Formula  Space group  System  Method  Remark  Result  lab value
rock salt cadmium(II) oxide  -  substitutional N impurity at the O site, 1 in every 16 substituted  DFT-PBE  doubtful: the moment doesn't fit the electron count, so bands are partly filled on this k-mesh  net magnetic moment of the simulation cell (spin only) 0.857 μB; largest on-site spin moment 0.259 μB  -
Al2In2BP5  No. 8  -  SevenNet-0 (machine-learned potential)  -  arithmetic mean of the Voigt and Reuss shear moduli 29.62 GPa; Hill-averaged Young's modulus 79.30 GPa; highest Γ-point phonon frequency of the simulation cell 575.7 cm^-1; ν (Hill average) 0.339; calculated Vickers hardness (empirical relation) 4.472 GPa; isotropic aggregate V_P 5.781 km s⁻¹  -
platinum  -  (111) film, ca. 14 Å thick  PW91  -  DOS within ~0.2 eV of E_F 1.850 states/eV per atom  -
Ta2AsP(010) surface  No. 44  6.8 Å slab  revPBE  doubtful: it includes the strain energy of another functional's geometry  surface energy γ 2.27 J m⁻²  -
θ-tantalum mononitride(11-20) surface  No. 187  10.2 Å slab  DFT-r2SCAN  -  average nearest-neighbor distance ⟨d_NN⟩ 2.166 Å; distance between the top and bottom atomic planes of the slab 8.652 Å; minimum interatomic distance 2.058 Å  -
GaAlAs2  No. 156  substitutional Pb impurity at the Ga site (site 2 of 3), 1 in every 9 substituted  DFT-PBEsol  doubtful  net magnetic moment of the simulation cell (spin only) 0.247 μB; largest on-site spin moment 0.027 μB  -
indium  -  (001) film, thickness of about 11 Å, with substitution of the outermost In by Sn  DFT (LDA)  doubtful: the k-mesh, or the interpolation on it, may be too coarse  DOS within ~0.2 eV of E_F 0.495 states/eV per atom  -
ZrTiTe3Se  -  sheet  DFT-PBEsol  -  average nearest-neighbor distance ⟨d_NN⟩ 2.699 Å; thickness between the outermost atoms 3.742 Å; a-axis lattice constant 7.362 Å; length of lattice vector b 12.80 Å; average distance d_avg from Se to the 3 nearest atoms 2.586 Å; average distance d_avg from Te to the 3 nearest atoms 2.824 Å  -
magnesia  No. 166  neutral O vacancy, 32-atom simulation cell, -2.4% equibiaxial strain parallel to (111)  DFT-PBE  -  average nearest-neighbor outward relaxation at the defect site 0.004 Å; maximum host-atom displacement Δr_max 0.008 Å  -
monoclinic Cu2GeS3  Cc  (010) surface, 5.6 Å film  PET-OMAD-S (machine-learned potential)  -  surface energy γ 0.43 J m⁻²  -
Ge2Al2S5  No. 164  -  DFT (LDA)  doubtful  DOS within ~0.2 eV of E_F 0.041 states/eV per atom  -
FeB-type titanium monoboride(010) surface  -  4.6 Å slab  DFT-PBE  -  theoretical electronic band gap 0.00 eV  bulk TiB (Pnma): band gap = 0 eV (a metal, no gap)